Simulation summary

formula; system; method; remark; E_a,app (from the gas-phase reactant) [eV]
BH3* → BH2* + H* on Mo(110) precovered with 10.7 F/nm²; periodic surface cell of 1.12 square nanometres; r²SCAN+rVV10//rev-vdW-DF2; "the same calculation in rev-vdW-DF2 missed its lab check on clean surfaces' barriers; the layer has a lower arrangement that the search missed; the layer rearranges into a higher form than its reference, and a lower one may exist; any barrier to entering the layer is left out"; -2.58
reaction Ru(acac)2(CO)2* → Ru(CH3C(O)CHC(CH2)O)(acac)(CO)2* + H* on Ru(0001) precovered with 1.3 acac per nm²; 1.59 nm² cell, acac: acetylacetonate; r²SCAN+rVV10//rev-vdW-DF2; "the same calculation in rev-vdW-DF2 missed its lab check on clean surfaces' barriers; the barrier may be too high, as the path starts above the reactants' lowest state; any barrier to entering the layer is left out"; -3.12